Q: What does binary-encounter-Bethe (BEB) theory on Hartree-Fock orbitals with an ωB97M-V threshold give for gaseous RhCp(SMe2) (name: (cyclopentadienyl)(dimethyl sulfide)rhodium) (remark: not checked against measurements; Hartree-Fock's electronic state may differ from DFT's; a ground state's spin is unsure)?
A: The 50 eV total electron ionisation (EI) cross-section is 25.5 Å², the 70 eV total electron ionisation (EI) cross-section is 26.7 Å², the 100 eV total electron ionisation (EI) cross-section is 25.9 Å², the 200 eV total electron ionisation (EI) cross-section is 20.6 Å², the 500 eV total electron ionisation (EI) cross-section is 12.1 Å² and the 1000 eV total electron ionisation (EI) cross-section is 7.32 Å².

Q: What does scalar-relativistic r²SCAN give for a single gas-phase pair of neutral Na and Zr atoms (lowest electronic state found, positive if the Zr end is positive)?
A: The dipole moment μ at an interatomic distance of 0.5 Å is 4.63 D, the dipole moment μ at an interatomic distance of 0.6 Å is 2.24 D, the dipole moment μ at an interatomic distance of 0.7 Å is 2.24 D, the dipole moment μ at an interatomic distance of 0.8 Å is 2.11 D, the dipole moment μ at an interatomic distance of 0.9 Å is 1.65 D and the dipole moment μ at an interatomic distance of 1 Å is 1.22 D.

Q: What does r²SCAN give for β-brass (CuZn) (remark: not checked against measurements)?
A: The product of bulk resistivity and electron mean free path, ρ₀λ, for constant mean free path is 7.13 ×10⁻¹⁶ Ω m².

Task: estimate the transition-state theory on RPBE//r²SCAN+rVV10 result for the etch step (*O)3GeF + HCl(g) → (*O)2GeClF + *OH (HCl breaking the Ge-O back bond; Ge in place of the reacting Si atom) on (101)-oriented α-cristobalite SiO2 with 4.9 single surface silanol groups per square nanometer (1.63 nm² cell) (remark: r2SCAN+rVV10 missed its lab check on barriers).
Answer: log₁₀ of the barrier-crossing rate (s⁻¹ per free site) from the gas phase at 25 °C and 1 Torr -14.7, log₁₀ of the barrier-crossing rate (s⁻¹ per free site) from the gas phase at 250 °C and 1 Torr -7.4 and log₁₀ of the barrier-crossing rate (s⁻¹ per free site) from the gas phase at 600 °C and 1 Torr -3.4